Computed values

Crystal, Case, Method, Remark, Result
the aqueous cleavage of the Si-N bond of Si(OH)3-NHSiH3 (a cluster model of silicon nitride) by F⁻, "1 further explicit water, etchant at 1 mol/L, associative path", PBE0-D3(BJ)/SMD//B3LYP-D4, "this method missed its lab check; in ωB97M-V/SMD it lies below a neighboring minimum, so is no barrier from that side; with so few waters the separated reactants lie too high, so the etchant seems too reactive", "Gibbs free energy change from the isolated reactants to the second transition state (hydrogen transfer) at 25 °C 29.3 kJ mol⁻¹; ΔG(TS3, Si–N cleavage + H transfer) vs. separated reactants at 25 °C 28.5 kJ mol⁻¹"
α-quartz GeO2, "oxygen-vacancy-assisted migration of oxygen-site fluorine, path: the lowest for long-range travel, charge +1", PBEsol, a rival form or path lies close; not checked against measurements, "lowest principal component of the activation elastic dipole tensor, transition state minus the orientation average of the ground state (positive if the crystal expands) -6.3 eV; intermediate principal value of the saddle-point elastic dipole tensor relative to the orientation-averaged ground state (positive = expansive) -0.5 eV; ΔP_max, largest principal elastic dipole of the transition state after subtracting the orientation-averaged ground-state dipole (positive for dilatation of the crystal) 0.7 eV"
Σ = 25 (430) symmetric tilt boundary with a [001] tilt axis in fcc Al, -, RPBE, the same calculation in r2SCAN missed its lab check, grain boundary energy 0.399 J/m²
the gas-phase reaction GaCl2(dmae) → GaCl2 + dmae, dmae: 2-dimethylaminoethoxo, PBE0-D3(BJ), not checked against measurements, BDE at 298 K 436.2 kJ mol⁻¹; entropy of reaction at 298 K and 1 bar 212 J/(mol K)